Calculations on CH4 adsorbed on Si/Ti-terminated Ti5Si3(0001) with rev-vdW-DF2 (remark: the program warned about an electronic state) yield a zero-point energy change on adsorption of 0.03 eV, a net Bader charge on the adsorbate of -0.05 e, a work function change on adsorption (one adsorbate per 1.44 nm²) of -0.24 eV and a highest harmonic wavenumber of the adsorbate of 3072 cm-1.
With rev-vdW-DF2, we obtain for the CH3CH2CH3/Ir(100) adsorption system a zero-point energy change on adsorption of -0.04 eV, a net Bader charge on the adsorbate of 0.06 e, a work function change on adsorption (one adsorbate per 1.19 nm²) of -0.48 eV and a highest harmonic wavenumber of the adsorbate of 3003 cm-1.